Computed values

r2SCAN gives TiTaW6 (Pmmm) an E_f of -0.07 eV atom⁻¹. As measured, PbTiO3 (macedonite, P4mm) has a formation enthalpy of -1198.7 kJ/mol (298.15 K). r2SCAN predicts that cubic PbTiO3 (Pm-3m) (started as Pmmm) has an E_f of -2.56 eV atom⁻¹. PBE gives Sr2ZrSnO6 (I4/m) (remark: doubtful: it includes the strain energy of another functional's geometry) an E_f of -2.72 eV atom⁻¹. PBE gives HFeS2 (Cmcm) (remark: doubtful: it includes the strain energy of another functional's geometry) an E_f of -0.18 eV atom⁻¹.